DFT results

GGA-PBEsol predicts that a Zr atom occupying a Ti lattice site (Zr$_{\mathrm{Ti}}$) in TiSiC$_{2}$ [P6$_{3}$mc] (1-in-8 replacement) has a ΔE$_{sub}$ of 0.43 eV.
MACE-MPA-0 (machine-learned potential) predicts that Al substituting for Ti in Ti3Si3N8 [P-6] (1 in 6) has a ΔE$_{sub}$ of 0.47 eV.
GGA-PBEsol predicts that a Ge atom occupying an Al lattice site (Ge$_{\mathrm{Al}}$) in Ti$_{4}$AlC$_{2}$Sb [P$\bar{6}$m2] (1-in-4 replacement) has a ΔE$_{sub}$ of -0.62 eV.
PET-OMat-S (machine-learned potential) gives Zr substituting for Y (site 2 of 2) in Y2TaNbO8 [C2] (1 in 4) a ΔE$_{sub}$ of 1.50 eV.